DFT results

Formula	Symmetry	System	Method	Remark	Result
cubic AuGa₂(1 1 1) surface	Fm3̄m, no. 225	thickness t = 10.5 Å	r2SCAN	doubtful: it includes the strain energy of another functional's geometry	surface formation energy 0.75 J/m²
W3MoS8	Pmm2	neutral W vacancy (site 3 of 3), 24-atom cell, from the pure elements	rev-vdW-DF2	-	energy of formation 6.21 eV
PdNiGe2	Pmn21	(100) surface, 5.3 Å film	SevenNet-l3i5 (machine-learned potential)	-	surface formation energy 0.99 J/m²
cubic Hf₄Co₇Ge₆	Im3̄m, no. 229	neutral Hf-on-Co antisite defect (Hf(Co)) (6-fold site), vs. pure elements, 34 atoms/cell	r2SCAN	-	energy of formation 1.20 eV
zinc-blende Sn₀.₅Ge₀.₅	-	-	r2SCAN	-	density of states N(E) averaged over approximately E_F ± 0.4 eV 0.035 states/eV per atom
rock-salt lanthanum arsenide(0 0 1) surface	-	thickness t = 12.4 Å	PBE	-	E_vac − E_F 3.70 eV
CaGe	-	(001)-oriented film, thickness ~8 Å, La replacing the outermost Ca atoms	LDA	-	density of states N(E) averaged over approximately E_F ± 0.2 eV 0.449 states/eV per atom
MnCoP	Pnma	(010) surface, 6.8 Å film	PBEsol	-	magnetic moment per atom 0.97 Bohr magnetons per atom